First-principles data

AgCu5P (silver copper phosphide) [P4/mmm] by HSE12s → DOS near EF (about ±0.4 eV) 0.178 states/eV per atom
Sr4BiP2 [I-42d], Sn substituting for Bi, 25% Sn by HSE03 → DOS near EF (about ±0.4 eV) 0.527 states/eV per atom
HfRh4NiZn2 [P4/mmm] by DFT-PBEsol → DOS near EF (about ±0.4 eV) 0.722 states/eV per atom, spin polarization near EF -26.88 %, largest local magnetic moment (spin contribution) 0.875 Bohr magnetons
WPt6Au intermetallic [P4/mmm], neutral W-on-Au antisite defect (W_Au), supercell size: 32 atoms by hybrid DFT (HSE06) → DOS near EF (about ±0.4 eV) 0.463 states/eV per atom
Ti4NiGaN2 (titanium nickel gallium nitride) [P-6m2], Ge on the Ga site (Ge_Ga), 1/4 substitution by hybrid DFT (HSE06) → DOS near EF (about ±0.4 eV) 0.390 states/eV per atom
LaRhSn2 intermetallic [P21/m] by N12 → DOS near EF (about ±0.4 eV) 0.487 states/eV per atom
ScAg8Zn4 intermetallic [C2/m], neutral missing Ag atom (v_Ag) (12-fold site), supercell size: 26 atoms by r²SCAN+rVV10+SOC → DOS near EF (about ±0.4 eV) 0.412 states/eV per atom
Ca2Pt2Ga intermetallic [P-1] by DFT-PBEsol → DOS near EF (about ±0.4 eV) 0.359 states/eV per atom
NiIn4Ag intermetallic [P4/mmm] by DFT (LDA) → DOS near EF (about ±0.4 eV) 0.469 states/eV per atom
MoAl4 [Cm] by AM05 → DOS near EF (about ±0.4 eV) 0.372 states/eV per atom
L12 Ir3Nb by EV93 → DOS near EF (about ±0.4 eV) 0.432 states/eV per atom
zeta-Sn3Cu10 [P63/m], Al on the Sn site (Al_Sn), 1/6 substitution by HISS (remark: doubtful) → DOS near EF (about ±0.4 eV) 0.165 states/eV per atom
La2AlSi2 (lanthanum aluminum silicide) [P4/mbm], neutral missing La atom (v_La), supercell size: 30 atoms by BEEF-vdW → DOS near EF (about ±0.4 eV) 0.467 states/eV per atom
HfZrNb2S8 (hafnium zirconium niobium sulfide) [C2/m] by r²SCAN+D3(BJ) → DOS near EF (about ±0.4 eV) 0.352 states/eV per atom
MgLaSn [P63/mmc], neutral Mg vacancy, 36-atom cell by hybrid DFT (HSE06) → DOS near EF (about ±0.4 eV) 0.268 states/eV per atom
ZrCu2Sn intermetallic [P63/mmc], Ta on the Zr site (Ta_Zr), 1/8 substitution by r²SCAN+SOC → DOS near EF (about ±0.4 eV) 0.368 states/eV per atom
Cu6Zn6In intermetallic [C2/m], neutral missing Zn atom (v_Zn) (site 3 of 3), supercell size: 26 atoms by r²SCAN+SOC → DOS near EF (about ±0.4 eV) 0.262 states/eV per atom
PtAg3 intermetallic [P-6m2], Ga on the Pt site (Ga_Pt), 1/9 substitution by hybrid DFT (HSE06) → DOS near EF (about ±0.4 eV) 0.269 states/eV per atom
TiAsSe4 [P2/m] by HSE06+D3(BJ) → DOS near EF (about ±0.4 eV) 0.294 states/eV per atom
MgLaCoAl2 intermetallic [P4/mmm] by DFT (r2SCAN) (remark: doubtful: the average over energy may be far from the value at the Fermi level itself, and can even change the other way) → DOS near EF (about ±0.4 eV) 0.380 states/eV per atom
TaHfCN [P3m1], Si on the C site (Si_C), 1/9 substitution by mTASK → DOS near EF (about ±0.4 eV) 0.177 states/eV per atom
Sr2AgCu3As4 (strontium silver copper arsenide) [C222], Au on the Cu site (Au_Cu) (4-fold site), 1/9 substitution by r²SCAN+D3(BJ) → DOS near EF (about ±0.4 eV) 0.326 states/eV per atom
Ni5Sn7 intermetallic [I4mm], Bi on the Sn site (Bi_Sn) (site 3 of 3), 1/21 substitution by hybrid DFT (HSE06) → DOS near EF (about ±0.4 eV) 0.320 states/eV per atom
C15b SnCu4Mg, Sb on the Sn site (Sb_Sn), 1/4 substitution by DFT (r2SCAN) → DOS near EF (about ±0.4 eV) 0.137 states/eV per atom
MgMnP (magnesium manganese phosphide) [P4/nmm], Pb on the Mg site (Pb_Mg), 1/8 substitution by DFT (LDA) → DOS near EF (about ±0.4 eV) 0.741 states/eV per atom, spin polarization near EF 3.02 %, total spin moment ms of the cell 18.45 Bohr magnetons, largest local magnetic moment (spin contribution) 2.433 Bohr magnetons
Ti2AlN [P63/mmc] by rMS-RPBEl → DOS near EF (about ±0.4 eV) 0.418 states/eV per atom
Ti3Si (titanium silicide) [Cmcm], Al on the Si site (Al_Si), 1/8 substitution by DFT (r2SCAN) → DOS near EF (about ±0.4 eV) 0.891 states/eV per atom
FePd2Ni5 intermetallic [I4/mmm], neutral missing Ni atom (v_Ni) (next to 4 Fe and 8 Ni), supercell size: 32 atoms by DFT-PBEsol → DOS near EF (about ±0.4 eV) 1.150 states/eV per atom, spin polarization near EF -43.32 %, total spin moment ms of the cell 24.99 Bohr magnetons, largest local magnetic moment (spin contribution) 2.878 Bohr magnetons
Sc5SiS5 [C2/m], Y on the Sc site (Y_Sc) (site 1 of 3), 1/20 substitution by DFT (r2SCAN) → DOS near EF (about ±0.4 eV) 0.221 states/eV per atom
La2CoZnBi intermetallic [P4/mmm], neutral Zn-on-Bi antisite defect (Zn_Bi), supercell size: 30 atoms by DFT-PBEsol → DOS near EF (about ±0.4 eV) 0.522 states/eV per atom
Hf3ZrSe3Te5 [P3m1], neutral Hf interstitial, 48-atom cell by OFR2 → DOS near EF (about ±0.4 eV) 0.315 states/eV per atom
Zr3N2S [P63/mmc], neutral N self-interstitial (N_i), supercell size: 48 atoms by HSE03 → DOS near EF (about ±0.4 eV) 0.287 states/eV per atom